DFT results

formula & symmetry & system & theory & remark & result \\
\hline
orthorhombic TiTm$_{2}$O$_{5}$ & Pnma, no. 62 & - & G0W0@r²SCAN & 4f levels left out & theoretical difference between the direct and fundamental G0W0 band gaps without excitonic effects 0.13 eV \\
tetragonal SnCo$_{4}$Mn$_{3}$ & I4/mmm, no. 139 & - & r²SCAN & - & spin polarization P of the electric current (P < 0 for minority spin) 88 %; minimum plasma energy ħω_p over all directions 2.76 eV; largest principal plasma frequency 3.00 eV; resistivity scaling figure of merit ρ$_{0}$ × λ 15.8 10⁻¹⁶ Ω m²; resistivity–mean free path product along the most favorable axis 15.8 10⁻¹⁶ Ω m²; worst-axis ρλ product 15.8 10⁻¹⁶ Ω m² \\
monoclinic Ga$_{5}$Ag$_{13}$ & Pm, no. 6 & - & r²SCAN & - & volumetric mass density 9.59 g/cm³; formation energy ΔE$_{cp}$ relative to the most competing phases 1 meV per atom; cohesion energy 2.87 eV/atom; total density of states (TDOS) at E$_{F}$ 0.23 per eV per atom \\
cubic Bi$_{8}$AgPd$_{7}$Y$_{8}$ & F$\bar{4}$3m, no. 216 & - & r²SCAN & - & theoretical bandgap energy 0.00 eV \\
rhombohedral CuNa$_{3}$F$_{6}$(01$\bar{1}$2) slab & R$\bar{3}$, no. 148 & - & r²SCAN+U+rVV10 & - & ionization potential 7.63 eV \\
SnGe3 & P-4m2 & - & r²SCAN & - & magnetic moment 0.00 μB per atom \\
monoclinic Ir$_{2}$La$_{2}$Si & C2/c, no. 15 & $\mathrm{V_{Ir}}^{0}$ defect, Ir-rich & r²SCAN & - & formation energy E$_{f}$ 2.13 eV \\
kyawthuite (BiSbO$_{4}$) & - & (1 1 $\bar{1}$) facet & r²SCAN+rVV10 & - & surface energy 1.08 J/m^2 \\